PBEsol+DMFT gives CoFeNi (Amm2, No. 38) a long-time d-shell moment in the paramagnet (maximum over sites) of 2.000 μ_B and a largest equal-time local magnetic moment of any d shell of 2.458 μ_B.
DFT (LDA) predicts that CaNiSi2 (R-3m, No. 166) has an enthalpy of formation of -0.7 eV atom⁻¹.
PET-OMat-S (machine-learned potential) predicts that YAu4In (Cmmm) has a bulk modulus of 100 GPa.
evGW@r²SCAN gives ordered Na2CuP0.5Sb0.5 (Amm2, No. 38) a calculated minimum direct energy gap of 1.179 eV.
MACE-MPA-0 (machine-learned potential) gives Ir6MnRh (Fmmm, No. 69) a polycrystalline shear modulus in the Voigt-Reuss-Hill approximation of 185.0 GPa, a Hill Young's modulus E_H of 469.2 GPa, a Poisson's ratio (Voigt–Reuss–Hill average) of 0.268, a longitudinal wave speed c_L in a polycrystal of 5.516 km/s, a transverse acoustic velocity v_T in polycrystalline form of 3.106 km/s and a Θ_D (elastic) of 425.0 K.
DFT-r2SCAN predicts that CdCN2 (I-42d) has an effective mass of electrons of 0.77 mₑ.
DFT-HSE06 gives stannite Cu2HgGeS4 (I-42m) (+2% uniaxial strain along [100], other dimensions held) a calculated band gap of 1.1 eV. As measured, unstrained Cu2HgGeS4 (high-temperature orthorhombic, Pmn21) has a band gap of 1.6 eV.
r²SCAN+D3(BJ) gives AsBaFTe2 (C2/m, No. 12) a crystallographic density D_x of 5.535 g cm⁻³, an average nearest-neighbor distance ⟨d_NN⟩ of 2.614 Å, a unit-cell parameter a of 6.237 Å, a unit-cell edge length b of 6.006 Å, a c-axis length of 15.61 Å and an angle β between the conventional lattice vectors a and c of 93.47 deg.
DFT-PBEsol predicts that ordered Mg0.4Hg0.6Se0.2Te0.8 (Immm, No. 71) has a density of states within about 0.2 eV of the Fermi energy of 0.398 states/eV per atom.
DFT-HSE06 predicts that AgCuZnSnSe4 (C2) (C2 order) has a crystallographic density D_x of 5.573 g cm⁻³, an average nearest-neighbor distance ⟨d_NN⟩ of 2.493 Å, a unit-cell parameter a of 8.334 Å, a unit-cell edge length b of 11.46 Å, a c-axis length of 13.23 Å and an angle β between the conventional lattice vectors a and c of 108.4 deg.
PET-OMAD-S (machine-learned potential) predicts that Se2SnTe2Zn3 (P4/mmm, No. 123) (remark: without LO-TO splitting) has a top zone-centre optical mode of 175 1/cm.
DFT-PBEsol gives ordered Mn2HgS2.5Se0.5 (P3m1, No. 156) a net magnetic moment μ of 1.7 Bohr magnetons per atom.
DFT-HSE06 predicts that AgCu6Ni (P2/m, No. 10) has a mean atomic volume of 13 Å³ per atom.
DFT-r2SCAN gives Y2Hf2Rh3 (R-3m) a crystallographic density D_x of 9.474 g cm⁻³, an average nearest-neighbor distance ⟨d_NN⟩ of 2.798 Å, a unit-cell parameter a of 4.548 Å, a c-axis length of 24.76 Å and an average distance from the Rh site to the atoms in its nearest-neighbour shell of 2.976 Å.
DFT-r2SCAN gives CuPt12Ti3 (P4/mmm, No. 123) (on the lattice of Mn3Pt12Cu) an average nearest-neighbor distance ⟨d_NN⟩ of 2.722 Å and an average of the 12 shortest interatomic distances from the Ti site of 2.756 Å.
DFT-PBEsol gives tin ditelluride (I4/mcm, No. 140) (on the lattice of PbTe2) a C33 of 42.16 GPa, a C44 of 16.51 GPa and a Poisson's ratio (Voigt–Reuss–Hill average) of 0.339.